[r²SCAN] Sr3AgGa3 (C2/m): formation energy = -0.4 eV per atom
[r²SCAN] monoclinic MgCs₂GeO₄ (Pc, no. 7): formation energy = -2.2 eV per atom
[r²SCAN] Ag4In (Fdd2): formation energy = 0.0 eV per atom
[r2SCAN+rVV10] rhombohedral Pu₃UTl₃Se₈ (R3̄m, no. 166): formation energy = -1.4 eV per atom
[r²SCAN] monoclinic Cu₂Rh₄Ba₃ (C2/m, no. 12): formation energy = -0.2 eV per atom
[r²SCAN] hexagonal Al₅PdY₃ (P6̄2m, no. 189): formation energy = -0.7 eV per atom
[r²SCAN] tetragonal AlIn₅Ti₄ (P4/m, no. 83): formation energy = -0.2 eV per atom
[r2SCAN+rVV10] orthorhombic BiCoLa₃ (Cmmm, no. 65): formation energy = -0.5 eV per atom
[r²SCAN] YNiGa (P-62m): formation energy = -0.6 eV per atom
[r²SCAN] TlBH4 (Imm2): formation energy = -0.1 eV per atom
[r2SCAN+U] orthorhombic Cr₃Co₂O₁₂ (Pbcn, no. 60): formation energy = -1.4 eV per atom
[r²SCAN] orthorhombic GaZn₃Ti₄ (Pmmm, no. 47): formation energy = -0.3 eV per atom